First-principles data

When ordered Cd0.5Zn0.5Se [P3m1] is calculated with vdW-DF2, the mean atomic volume is 30 Å3/atom.